Simulation summary

orthorhombic perovskite strontium zirconium oxide (Pnma), -1% uniaxial deformation along [010]; r²SCAN; largest Sr–ligand distance in the first coordination shell: 2.912 angstrom; average transverse strain: 0.246 %
monoclinic Pb3 Se1 Te4 Zn2 (C2/m), +1.6% uniaxial deformation along [100]; r²SCAN; cell volume per atom: 33 Å³ per atom
rhombohedral Al1 In1 Se3 (R3c); GGA-PBE; ΔH_f: -0.6 eV/atom
Li2TiWF12 (R-3m), -1.5% biaxial strain in the (0001) plane; PBE+D3(BJ); lattice strain perpendicular to the (0001) planes: 0.895 %